Calculated properties

Calculations on Ti2CuPd5 [I4/mmm] with DFT (PBEsol) (remark: doubtful: the cell and its end members may not have kept one structure) yield a mixing energy relative to TiPd₃ and TiCu₃ in the Pm-3m structure of 4.308 meV/atom.